Calculated properties

crystal & space group & case & theory & result \\
\hline
Nb$_{14}$VPt & P4/mmm, no. 123 & - & HSE12s & density of states within about 0.4 eV of the Fermi level 0.936 states/eV per atom \\
ScCo2NiC & P4/mmm & neutral Co-on-Ni antisite, 30-atom cell & r2SCAN+rVV10 & density of states within about 0.4 eV of the Fermi level 0.635 states/eV per atom \\
SrPdP & P$\bar{6}$m2, no. 187 & neutral point defect $\mathrm{Vac_{Sr}}$, supercell size: 24 atoms & GGA-PBEsol & density of states within about 0.4 eV of the Fermi level 0.557 states/eV per atom \\
Mg$_5$Zn$_3$ & P6$_3$/mcm, no. 193 & point defect $\mathrm{Al_{Zn}}$, 1 in every 12 substituted & r²SCAN & density of states within about 0.4 eV of the Fermi level 0.339 states/eV per atom \\
Sr$_2$Au$_3$Zn$_4$Al & C222, no. 21 & point defect $\mathrm{Hg_{Au}}$ (5-fold site), 1 in every 9 substituted & GGA-PBEsol & density of states within about 0.4 eV of the Fermi level 0.447 states/eV per atom \\
MgTaRu$_2$ & Fm$\bar{3}$m, no. 225 & - & r²SCAN & density of states within about 0.4 eV of the Fermi level 0.700 states/eV per atom \\
La$_2$Ir$_3$Ga & R$\bar{3}$m, no. 166 & neutral point defect $\mathrm{Ga_{Ir}}$, supercell size: 24 atoms & HSE & density of states within about 0.4 eV of the Fermi level 0.416 states/eV per atom \\
Au$_7$InSn$_2$Sb$_2$ & Fmmm, no. 69 & point defect $\mathrm{Ag_{Au}}$ (6-fold site), 1 in every 14 substituted & r2SCAN+SOC & density of states within about 0.4 eV of the Fermi level 0.423 states/eV per atom \\
Ta$_2$Sn$_2$S$_7$Se & P3m1, no. 156 & - & HSEsol & density of states within about 0.4 eV of the Fermi level 0.241 states/eV per atom \\
Mg$_5$Rh$_4$Bi & P4/mmm, no. 123 & point defect $\mathrm{Pt_{Rh}}$ (14-fold site), 1 in every 16 substituted & GGA-PBEsol & density of states within about 0.4 eV of the Fermi level 0.511 states/eV per atom \\
Ru$_2$Co$_3$NiAl$_6$ & Pmmm, no. 47 & neutral point defect $\mathrm{C_{i}}$, supercell size: 24 atoms & HSE & density of states within about 0.4 eV of the Fermi level 0.207 states/eV per atom; spin polarisation near the Fermi level 5.69 %; net spin moment of the cell 5.062 μB; largest spin moment on one atom 1.129 μB \\
MgTiCu$_4$In$_2$ & P4/mmm, no. 123 & neutral point defect $\mathrm{Vac_{In}}$ (site 1 of 2), supercell size: 32 atoms & HSE12s & density of states within about 0.4 eV of the Fermi level 0.314 states/eV per atom \\